| Crystal | Space group | Case | Theory | Remark | Result |
|---|---|---|---|---|---|
| InSH | P-6m2 | on the lattice of ScSH | DFT-PBEsol | - | calculated VBM–CBM gap 0.0 eV |
| LiO3 (lithium oxide) | Imm2 | shear strain of +3.6% between the [010] and [100] directions | PBEsol+D3 | - | mean density of states in a window of roughly ±0.2 eV centred on EF 0.190 states/eV per atom; Fermi-surface average of vF 3.506 10⁵ m/s |
| C3BrN | P21/m | at p = 2 GPa | HSE06+D3 | - | longest C bond length in the first coordination shell 1.353 Å; relative change in volume ΔV/V0 -16.33 % |
| O3-CoNaO2 | R-3m | - | DFT-PBEsol | - | atomic volume 9 Å^3/atom |
| CdSc2SnO6 (cadmium scandium tin oxide) | R3 | - | QSGW | - | calculated VBM–CBM gap 5.4 eV |
| PbMoF6 (lead molybdenum fluoride) | P312 | - | PBEsol+SOC | - | magnetization M 0.2 Bohr magnetons per atom |
| PdNi2B | Cmcm | -1% biaxial strain in the (001) plane | DFT (r2SCAN) | - | mean density of states in a window of roughly ±0.2 eV centred on EF 0.578 states/eV per atom; elastic strain energy 1.322 meV/atom; direction-averaged in-plane stress σip (positive for tension) -2.205 GPa |
| 2H-WSe2 | P63/mmc | +2.25% shear strain between [11-20] and [1-100] | GFN1-xTB (tight binding) | doubtful | CBM effective mass 0.58 m_e |
| ZnBeCu4Ge2Se6Te2 | Pm | (001)-plane biaxial strain: +1.6%, cell clamped out of plane | hybrid DFT (HSE06) | - | calculated direct gap Eg,dir 0.427 eV |
| BaTiH4 (barium titanium hydride) | R-3m | - | hybrid DFT (HSE06) | - | elastic stiffness constant C33 170.5 GPa; elastic stiffness constant C44 47.79 GPa; ν (Hill average) 0.268; longitudinal sound speed in the polycrystalline material 4.827 km/s; polycrystalline shear wave velocity 2.718 km/s; Debye temperature from elastic constants 397.3 K |
| Al4Ga2P3As3 | Pm | - | MACE-MPA-0+D3(BJ) (machine-learned potential) | - | formation energy -0.4 eV per atom |
| SnSi5C2 | Pmm2 | - | DFT (r2SCAN) | - | calculated VBM–CBM gap 0.0 eV |
| GaIn7Se5S3 | P3m1 | at p = 4.5 GPa | rVV10 | - | calculated VBM–CBM gap 0.3 eV |
| Al4Se4BrClI2 | P1 | - | DFT (LDA) | doubtful | hole conductivity effective mass (directional harmonic mean) 0.699 m_e |
| Ir3PdCa2Ge2P2 | C2 | - | DFT (r2SCAN) | - | formation energy -0.8 eV per atom |
| CaSbAsO6 | P-31m | - | r2SCANh | - | calculated VBM–CBM gap 4.4 eV |
| Ge3H10Cl2N2O4 | P-1 | - | r2SCAN+D3(BJ) | - | CBM effective mass 1.10 m_e |
| ZrHf3C2S2 | P-3m1 | - | DFT (r2SCAN) | - | formation energy -1.6 eV per atom |
| intermetallic TaAg8 | I4/mmm | +0.8% (001) biaxial strain | DFT-PBEsol | - | unit-cell parameter a 8.896 Å; c lattice constant 3.825 Å; density 11.45 g/cm3; average nearest-neighbour interatomic distance 2.823 Å; shortest Ag nearest-neighbour distance 2.817 Å; longest Ag bond length in the first coordination shell 2.991 Å |
| Ba7Y3O2 (barium yttrium oxide) | Cmmm | - | SCAN+rVV10 | doubtful: it includes the strain energy of another functional's geometry | formation energy -0.7 eV per atom |
| PbHg4Te5 (lead mercury telluride) | I-4m2 | - | vdW-DF3-opt2 | doubtful: the gap is so narrow that the bands may be crossed or inverted | calculated VBM–CBM gap 0.0 eV |
| AcCd2BiO6 (actinium cadmium bismuth oxide) | R3 | R3 site ordering, fraction of unlike pairs = 50% | MACE-MPA-0 (machine-learned potential) | - | relative energy vs. the R3 ordering with 71% heteroatomic pairs 8.151 meV/atom |
| C6H8Cl2N2Pd | P2/c | - | r2SCAN+rVV10 | - | formation energy -0.3 eV per atom |
| Pt2W2S6TeSe | Cm | - | HSEsol | - | calculated VBM–CBM gap 0.0 eV |
| MoH3F3 | R3m | - | r2SCAN+D3(BJ) | - | hole conductivity effective mass (directional harmonic mean) 1.559 m_e |
| NiNb2O6 (nickel niobium oxide) | P42/mnm | - | N12 | - | magnetization M 0.2 Bohr magnetons per atom |
| Pb2MgSn2S5 | R-3m | - | hybrid DFT (HSE06) | - | formation energy -0.6 eV per atom |
| CdLi2SiSe4 | Pmn21 | - | hybrid DFT (HSE06) | - | calculated direct gap Eg,dir 3.030 eV; median energy of optical transitions 6.972 eV |
| Ca3RuO6 | C2/m | on the lattice of Ba3RuO6 | hybrid DFT (HSE06) | - | magnetization M 0.2 Bohr magnetons per atom |
| SrPbTeO6 | P312 | - | DFT (r2SCAN) | - | Debye temperature from elastic constants 344.3 K |
| Hf4Ti2SiGe3 | Amm2 | +2.4% uniaxial strain along [100], other dimensions held | MACE-MPA-0 (machine-learned potential) | - | elastic strain energy 6.219 meV/atom; stress along the uniaxial loading direction (positive for tension) 4.580 GPa |
| intermetallic Mn2Ni4PtPd | Pmmm | +2.25% (001) biaxial strain | HISS | - | atomic volume 14 Å^3/atom |